DFT results

transition-state theory on ωB97M-V//r²SCAN+rVV10 run on a-Si3N4 with 4.3 NH2/nm² and 4.3 NH/nm², reaction N-H* + RuCp2 → N-Ru(C5H5)* + CpH (RuCp2 = bis(cyclopentadienyl)ruthenium) at a full inhibitor layer of acetylacetone (enol) (bound by Hacac + NH2* → C5H7O2* + NH3; 3.4 per nm²), less one molecule per cell,, supercell area 1.16 nm², p_gas = 10 Pa (remark: not checked against measurements; its edge-sharing tetrahedra may be unusually reactive; one patch of a glass that a learned potential made; the slab has a lower form; with estimated vibrations) finished: Arrhenius parameter Ea for the rate constant from the adsorbed state at 250 °C = 3.90 eV, base-10 logarithm of the unimolecular rate constant from the adsorbed state in s⁻¹ at 250 °C = -25.8, log10 of the backward rate constant (s⁻¹) at 250 °C = 7.7, decadic logarithm of the reaction probability per incident molecule at 250 °C = -35.4
r²SCAN+rVV10 run on nickel (111) surface, bare before adsorption, with 4.8 × 10¹⁴ H atoms/cm² adsorbed, simulation cell with a 0.62 nm² cross-section parallel to the surface (remark: from a provisional projection) finished: bond-averaged H–Ni ICOHP for added H with 3-fold Ni coordination in an fcc hollow = -1.49 eV, average order of the H–Ni bonds as given by ICOBI for added hydrogen occupying an fcc hollow and attached to 3 Ni = 0.21
r²SCAN+rVV10 run on aluminum (110) surface, bare before adsorption, with 2.2 × 10¹⁴ F atoms/cm² adsorbed, reaction F(g) → F(surface), simulation cell with a 0.90 nm² cross-section parallel to the surface (remark: this method missed its lab check) finished: average reaction energy from zero to this coverage = -5.40 eV
PBEsol with a finer k-mesh on r²SCAN+rVV10 geometries run on a shorted capacitor of polar (Pca21) HfO2 (001) between VO2-ended SrVO3(001) electrodes, 8 cation planes thick, cubic perovskite SrVO3 strained to fit the film, abrupt single-domain model, polarization counted from cubic fluorite (remark: the same calculation in HSE06 missed its lab check; the electrode is strained by up to 7.2%; an electrode reconstructed; sensitive to spin) finished: φBn at the interface where P points from the electrode into the film = 2.21 eV, n-type SBH (polarization into the interface) = 2.78 eV, hole barrier height for polarization directed away from the interface = 2.21 eV, p-type SBH (polarization into the interface) = 1.64 eV
r²SCAN ΔSCF run on low-density a-InGaZnO4 (ρ = 4.75 g/cm³), In atom (with a share of the trapped electrons; neighbours O at 2.13, 2.16, 2.16 and 2.20 Å; nearest metal In at 2.84 Å; 1.89 Å from the defect) at an O vacancy holding one H (charge -1; as H on metal; the missing O was bonded to 3 In; nearest metals In at 1.6 Å, In at 1.9 Å, In at 2.1 Å, Zn at 3.0 Å and Zn at 3.3 Å) (remark: not checked against measurements; a learned potential made the glass; it may ionize in a larger cell; metals trap two of the electrons, and in HSE06 such forms are almost never as stable as charge +1; without the cell's charged background, about 0.2 eV higher per unit of positive charge) finished: In 3d core-level shift (CLS) from the mean In binding energy in the pristine film = -0.85 eV
ωB97M-V//ωB97X-D3(BJ) run on gas-phase dissociation NMe⁺ (rearranged) → N⁺ + CH3 (remark: not checked against measurements) finished: dissociation energy D_0 = 10.20 eV
B2GP-PLYP-D3(BJ)//ωB97X-D3(BJ) run on TaF3(NH2) → TaF2(NH2) + F (gas phase) (remark: not checked against measurements) finished: bond dissociation energy at 0 K = 5.75 eV
transition-state theory on rev-vdW-DF2//r²SCAN+rVV10 run on clean (0001) facet of Ru, reaction [C4H9S]* + Ru(C6H6)(chd) → [C4H9S]Ru(C6H6)* + chd (Ru(C6H6)(chd) = (benzene)(1,3-cyclohexadiene)ruthenium) at a full inhibitor layer of butanethiol (bound by BuSH → C4H9S* + ½ H2; 5.7 per nm²), less one molecule per cell,, supercell area 1.57 nm², p_gas = 10 Pa (remark: not checked against measurements; from a constrained structure, not a true saddle; the final products' energy is unknown; with estimated vibrations) finished: base-10 logarithm of the per-site net rate in s⁻¹ at 150 °C, assuming no competing reactions = -42.3, base-10 logarithm of the per-site net rate in s⁻¹ at 250 °C, assuming no competing reactions = -34.5, base-10 logarithm of the per-site net rate in s⁻¹ at 350 °C, assuming no competing reactions = -29.1
PBEsol + transition-state theory with r²SCAN vibrations run on hexagonal tantalum disilicide in #180, off-stoichiometric, +0.2 at.% Si (remark: the same calculation in r2SCAN missed its lab check on diffusion in compounds; a lower path may exist) finished: activation energy for net-transport (non-tracer) diffusion of Ta in the basal plane at 300 °C = 5.02 eV, log10 D of Ta (D in cm²/s, net transport, not tracer) at 100 °C, perpendicular to the c axis = -70.2, log10 D of Ta (D in cm²/s, net transport, not tracer) at 300 °C, perpendicular to the c axis = -46.8, log10 D of Ta (D in cm²/s, net transport, not tracer) at 400 °C, perpendicular to the c axis = -40.2
RPBE run on pseudomorphic Nb on Rh(110) (remark: the same calculation in r2SCAN+rVV10 missed its lab check on wetting) finished: energy per atom to add ML 1, referenced to strain-free bulk metal (negative if wetting) = -0.51 eV, layer 2 addition energy per atom, relative to the equilibrium bulk metal = 0.26 eV, layer 3 addition energy per atom, relative to the equilibrium bulk metal = 0.20 eV, change in surface free energy from the first ML at 0 K, with the metal chemical potential set to the bulk metal = -0.77 J m-2, average energy per atom to desorb the whole first monolayer as free atoms = 6.89 eV, ΔE_bury per atom (first ML beneath one substrate layer) = -0.81 eV
transition-state theory on HSE06-D3(BJ)//r²SCAN+rVV10 run on Cu native-oxide surrogate, Cu2O(100) with 5.6 bridging OH per square nanometer, reaction Ru(EtCp)2 → C14H17Ru* + H* (by C-H scission, and then H2O leaves to the gas; Ru(EtCp)2 = bis(ethylcyclopentadienyl)ruthenium) at a full inhibitor layer of acetic acid (bound by AcOH + OH* → C2H3O2* + H2O; 5.6 per nm²), less one molecule per cell,, supercell area 1.43 nm², p_gas = 10 Pa (remark: not checked against measurements; with estimated vibrations) finished: base-10 logarithm of the per-site net rate in s⁻¹ at 150 °C, assuming no competing reactions = -17.6, base-10 logarithm of the per-site net rate in s⁻¹ at 250 °C, assuming no competing reactions = -14.5, base-10 logarithm of the per-site net rate in s⁻¹ at 350 °C, assuming no competing reactions = -12.4
r²SCAN+rVV10//rev-vdW-DF2 run on reaction CH3C* → CH3* + C* on Si-terminated ZrSi2(021) (axes c < a < b) (remark: the same calculation in rev-vdW-DF2 missed its lab check) finished: ETS − EIS, with the adsorbed reactant as initial state = 1.61 eV
rev-vdW-DF2 run on SiO/MoSi2(10-11) (hexagonal phase, Si termination) (remark: this method missed its lab check) finished: adsorption energy (negative values indicate binding) = -2.71 eV, ΔE_form with H2O, SiH4 and H2 gases as the energy reference = -1.40 eV
rev-vdW-DF2 run on W vacancy next to an selenium vacancy in free-standing monolayer 2H-WSe2 (remark: such values missed their lab check) finished: (+1/0) donor level above the valence band = -0.14 eV, (+1/0) donor level below the conduction band = 1.74 eV, ε(+1/0) vs. vacuum = -5.46 eV, (0/-1) acceptor level above the valence band = 0.85 eV, (0/-1) acceptor level below the conduction band = 0.75 eV, ε(0/-1) vs. vacuum = -4.46 eV
LAK on r²SCAN geometries run on a-InGaZnO (In:Ga:Zn = 1:4:1), Ga atom (neighbours O at 1.88, 1.89 and 1.93 Å; nearest metal Zn at 2.98 Å; 1.85 Å from the defect) with the most spin in its sphere at an O vacancy (charge +1; the missing O was bonded to 1 In and 3 Ga; nearest metals Ga at 1.8 Å, Ga at 2.1 Å, Ga at 2.5 Å, In at 2.5 Å and Ga at 3.2 Å) (remark: a learned potential made the glass; this form is never the stable one in HSE06) finished: s-like net spin within the atom's PAW radius = 0.179 electrons, l = 1 projected spin population in the atom's PAW augmentation sphere = 0.131 electrons, on-site d spin population (PAW sphere) = -0.002 electrons
HSE run on silicon, Ga–Ga defect pair (GaSi–GaSi), most stable geometry for each charge state (remark: the pair may not be bound) finished: (-1/-2) double acceptor level above the valence band = 0.91 eV, shift per unit pressure of the (-1/-2) defect level measured from the valence band edge, ET − EV = -5 meV/GPa, ∂(E_CBM − ε(-1/-2))/∂P = -12 meV/GPa